Simulation summary

Within r²SCAN+rVV10, the (311) surface plane of lead tin telluride Pb7SnTe8 [Fm-3m, cubic] (outermost layer a half-occupied layer of Pb, subsurface a half-occupied layer of Te, PbSn (out of Pb3Sn) and 4 Te, from the bulk band edges) is found to have a conduction band minimum below the vacuum level of 3.5 eV.
The (11-20) surface plane of In4P4SZn [R3m, rhombohedral] (outermost layer In4P4SZn, subsurface In4P4SZn) was studied in r²SCAN+rVV10, where its tensile surface stress τ averaged over in-plane directions equals 0.4 N/m.
Al on Zr's site in Pb4ZrTi3O12 [I4mm] was studied in HSE06 hybrid DFT (remark: further charges may be stable), where its (-/+) charge transition level above the VBM equals 0.11 eV and its (-/+) charge transition level below the CBM equals 3.22 eV.
Within r2SCAN meta-GGA, the (100) surface of Cu2HfIn [Fm-3m] (ending in HfIn over 2 Cu) is found to have an electron work function of 4.0 eV.
The (100) surface plane of delta1-LiO4PZn (outermost layer LiZnO2, subsurface O) was studied in r2SCAN meta-GGA, where its surface energy σ equals 0.7 J/m2.
The (100) surface plane of Se3Sn4Te [Pm, monoclinic] (outermost layer Sn, subsurface 2 Se, Sn and Sn and, on the other side, outermost layer Sn, subsurface TeSe) was studied in r²SCAN+rVV10, where its surface energy averaged over both terminations equals 0.38 J/m2 and its mean direction-averaged surface stress (tensile positive) equals 0.4 N/m.
Within r2SCAN meta-GGA, the (001) surface of Pt2Al [Pnma] (ending in Pt over Al) is found to have a Δz of surface Pt (positive away from the slab center) of -0.24 Å.
Antisite N on the W sublattice (N_W) in scandium tungsten nitride ScWN3 [P2_1/m, monoclinic] (atomic chemical potentials pinned by the products of host decomposition) was studied in r²SCAN with HSE06 band edges, where its formation energy (charge +3, Fermi level at VBM) equals 1.84 eV, its formation energy (charge +2, Fermi level at VBM) equals 2.88 eV, its formation energy (charge 0, Fermi level at VBM) equals 4.17 eV and its formation energy (charge -1, Fermi level at VBM) equals 5.03 eV.